Simulation summary

At the ωB97M-V//ωB97X-D3(BJ) level, gaseous WF6(PMe3) (name: hexafluoro(trimethylphosphine)tungsten) shows a cation total energy change from the neutral's equilibrium geometry to its own (a weakly bound complex of fragments) of -3.00 eV and an energy of the optimised anion (weakly bound fragments) relative to the anion at the neutral geometry of -1.05 eV.
According to ωB97M-V//ωB97X-D3(BJ), gaseous B(CF3)Cl2 (name: dichloro(trifluoromethyl)borane) has an energy change of the cation on relaxation from the neutral geometry of -1.00 eV and a ΔE for anion relaxation from the neutral equilibrium structure of -0.52 eV.